At the HSE06 level, a slab model of the (110) surface of TiIrO4 (~9 Å slab cut parallel to the {100} planes of the tetragonal parent structure) (remark: doubtful) shows an electron affinity of 6.98 eV.